r2SCAN ΔSCF on r2SCAN+rVV10 geometries run on bare monoclinic HfO2(-111), surface Hf atom (bonded to 6 O and H; 1.4 Å below the adsorbate-free surface's top heavy atom) beside intact adsorbed SiH3(NiPr2), coverage 0.76 per nm² (remark: its lab check passed, but had no case like this; its calibration, in a metal, may not carry over; at best metastable, as a reacted form is lower; less sure for a transition metal in a compound) finished: core-level Hf 4f7/2 binding energy (from the vacuum level of the adsorbate-free surface, calibrated to one measured line) = 21.55 eV